Re4LaGeSi [Amm2] | r2SCAN | formation energy -0.41 eV per atom
C11H19Cl4N3O2Sn [P-1] | r2SCAN+rVV10 | formation energy -0.38 eV per atom
Sc8C3As2 [C2/m] | r2SCAN | formation energy -0.81 eV per atom
Mg2UBa2As4 [C2/m] | r2SCAN+rVV10 | formation energy -1.18 eV per atom
Ti3B3N [Cmcm] | r2SCAN | formation energy -1.29 eV per atom
Ag3Pd2Y3 [P-62m] | r2SCAN | formation energy -0.58 eV per atom
Fe5Li4Sb3O16 [Cm] | r2SCAN+U | formation energy -1.79 eV per atom
AlPdCa [Pnma] | r2SCAN | formation energy -0.75 eV per atom
Ba2InGaS5 [Cmc21] | r2SCAN+rVV10 | formation energy -1.60 eV per atom
NiPt(NH3)4(C2O4)2·4H2O [I222] | r2SCAN+U+rVV10 | formation energy -0.89 eV per atom
InAsO4 [I4_1/amd] | r2SCAN | formation energy -1.56 eV per atom; vs measured: InAsO4 (phase not stated): formation enthalpy = -233.8 kcal/mol (298 K)
Y4SiTeSe2 [P2/m] | r2SCAN+rVV10 | formation energy -1.71 eV per atom
NbTaCrO6 [P4_2nm] | r2SCAN+U | formation energy -2.86 eV per atom
MnRb2P4O12 [P2_1/c] | r2SCAN+U | formation energy -2.50 eV per atom
Au2CuSc3 [P4/mmm] | r2SCAN | formation energy -0.66 eV per atom
Al2PdSr2 [C2/c] | r2SCAN | formation energy -0.49 eV per atom